* α-PtO2 (P-3m1): rev-vdW-DF2 density 10.66 g/cm³, energy above competing phases 48 meV/atom; vs expt.: density = 10.2 g/cm³
* Ba2CdF6 (Immm): r²SCAN energy of formation -3.6 eV/atom
* rock-salt yttrium monosulphide(100) surface: r²SCAN surface energy 0.7 J/m2
* AgGaTeS (Cc, #9): HSE calculated band gap 1.6 eV
* WMo2Fe2P5 (P-6m2): r²SCAN (remark: the magnetic order is undecided) net moment 0.0 μB/atom
* Zr5SiSb3 (P63/mcm, #193), spin polarization neglected: r²SCAN volume 21 Å³/atom
* AgBiP2S6 (P-1), (101) surface: r2SCAN+rVV10 semilocal ionisation energy 5.88 eV, semilocal electron affinity 4.46 eV
* Rh/Ir(111) surface strained by +2%: RPBE with the computational hydrogen electrode overpotential of oxygen reduction 1.19 V
* BaInSiH(11-20) surface (P3m1, #156): r2SCAN+rVV10 ionization energy 3.9 eV
* PbIBr (Pnma): r2SCAN+rVV10 volume 34 Å³/atom
* TaCrSi (Pnma), (101) surface: r²SCAN work function 4.2 eV
* Ga2AlAsSe3 (Cm, #8): r2SCAN+rVV10 density 4.71 g/cm³, energy above competing phases 28 meV/atom, cohesive energy 3.70 eV/atom
* B-doped SiGe (7% Ge, [B] = 10^18.55 cm⁻³) grown at 900 °C: VASP (PBEsol with hybrid band edges) log10 of the holes per cm³ 18.55, acceptor level 0.0260 eV, supersaturation -0.302 eV
* Al Σ11(113) with Pt and Y: VASP (PBEsol) boundary energy -0.042 J/m², work of separation 2.05 J/m², segregation energy -0.248 eV per solute
* Cd3O2Cl2 (P21/c, #14), sodium-on-cadmium substitution (Na_Cd): r2SCAN, against HSE06's band edges defect's deepest level, from the nearer band edge 0.98 eV, defect's donor level, below the conduction-band bottom 2.68 eV, dopant's acceptor level above the valence-band top 0.98 eV
* crystal of GaP with zinc doping of 10^18.75 per cm³, thermally annealed at 350 °C following 850 °C growth at anion share 0.5 under hydrogen at 10^−3.5 bar: VASP (PBEsol with hybrid band edges) log10 of the holes per cm³ 18.63, acceptor level 0.0451 eV, log10 of the compensating charge per cm³ 16.85, supersaturation -0.259 eV
* CsCaP(001) surface (P4/nmm, #129): r2SCAN+rVV10 surface energy 0.2 J/m2
* equimolar As/CN/NC monolayer on the carbon face of cubic SiC(111) under a strain of +1.5%: GGA-PBEsol (remark: counted from the hydrogen-terminated face) added surface stress -6.37 N/m
* dimer configuration Cl-Si(O)-Si-H: VASP (PBE, half hole) Si 2p shift of the right atom 0.02 eV
* SiH3AsH2 molecule on a silicon–germanium surface dimer of (100)-oriented silicon strained by +2%: PySCF (PBE-D3) binding energy of the intact molecule 0.943 eV, barrier to moving the hydrogen 0.345 eV, binding energy of the split molecule 2.41 eV, energy released on splitting 1.47 eV
* CuP3 (I-42d, #122): HSE energy of formation -0.1 eV/atom
* Be-doped GaSe (10^17 cm⁻³) grown at 650 °C with an anion share of 1: VASP (PBEsol) (remark: in holes, at the solubility limit) log10 of the doping limit per cm³ 17.10
* ordered ZnHf0.5Ti0.5N2 (Pmn21, #31): HSE06+D3 energy of formation -1.0 eV/atom
* Hg in Al18Ga18N36: HSE06 configuration-coordinate curves (equal parabolas), with PBE+U band edges corrected to HSE06 barrier to hole capture 0.763 eV
* CsNaO (P4/nmm, #129): HSE06+D3 calculated least direct gap 3.95 eV, density 4.92 g/cm³, energy above competing phases -1 meV/atom
* SiH2(N1CCCC1)2 at a reaction temperature of 100 °C: B3LYP-D3(BJ) reaction energy on oxide -0.64 eV
* NV⁻ center in 3C-SiC with C at a back site under (−2, −2, +0.5)% strain: VASP (PBE, k-mesh) zero-phonon line 1.045 eV, radiative lifetime 81.8 ns, Stark dipole along z 0.540 D
* H2O on a Ge–Si dimer of Si(100): PySCF (PBE-D3) binding energy of the intact molecule 0.415 eV, barrier to moving the hydrogen 0.321 eV, binding energy of the split molecule 1.81 eV, energy released on splitting 1.39 eV
* compound TiRu (B2) with ruthenium richness equal to 0.73: GGA-PBE mean work function 3.99 eV
* ErOsSi(101) surface (Pnma, #62): RPBE adsorption energy of N by RPBE -0.76 eV
* NaF (P63/mmc): HSE bulk modulus in HSE06 49 GPa, shear modulus in HSE06 30 GPa, Young's modulus in HSE06 74 GPa; vs expt.: NaF (Fm-3m): bulk modulus = 48.5 GPa (single crystal, 300 K, from measured single-crystal elastic constants), shear modulus = 30.7 GPa, Young's modulus = 76 GPa
* DyLuS3 (Pnma, #62): r²SCAN (remark: 4f moments left out) net moment 0.0 μB/atom